Calculated properties

formula & space group & case & method & remark & result \\
\hline
rubidium potassium niobium oxide (RbKNb₂O₆) & P4/mmm, no. 123 & - & GGA-PBE & - & mean electron effective mass 0.37 m_e \\
Ru₂CTe & Pmn2₁, no. 31 & biaxially strained by +1.6% in the (001) plane & GGA-PBE & - & lattice constant a 3.093 Å; lattice constant b 7.595 Å; lattice constant c 5.379 Å; density 8.983 g/cm³; mean distance to the nearest neighbour 2.159 Å; shortest distance from Te to its first shell of neighbours 2.660 Å \\
CrSeO₃F & P2₁/c, no. 14 & - & PBE+U & - & largest spin moment on one atom 2.930 μB \\
europium manganese oxide (EuMnO₂) & R3̄m, no. 166 & - & r2SCAN+rVV10 & not the ground state & net magnetic moment 2.9 μB/atom \\